Computed values

GaSb (gallium antimonide), In hopping between interstitial positions, 1+ charge state by RPA+ on HSE06's orbitals (remark: HSE06's gap at that k-point is only 0.45 eV in one structure, and the RPA is unsure at small gaps) => migration energy barrier for 3D percolation 1.38 eV
Na2AgAs [Cmcm], (100) surface, ending in Na over AgAs, from the bulk band edges by hybrid DFT (HSE06) => electron affinity 1.8 eV
tetragonal La<sub>2</sub>ZnAl [P4/mmm], (100)-oriented surface, top layer half a layer of ZnAl, then 2 La by DFT (r2SCAN) => mean in-plane tensile surface stress 0.7 N/m
olivine-type calcium thiosilicate, interstitial S (S<sub>i</sub>) by r2SCAN with HSE06 band edges => zero-phonon transition energy for hole capture by the q = -2 defect 2.30 eV, relaxation energy E<sub>rel</sub> (hole capture, initial charge -2) 0.72 eV, mean phonon energy ħω for hole capture at q = -2 26 meV, lower bound on the HR factor for hole capture at charge -2 27.3, classical barrier height E<sub>b</sub> for nonradiative h⁺ capture at q = -2 0.86 eV, PL peak position for radiative hole capture by the -2 charge state 1.57 eV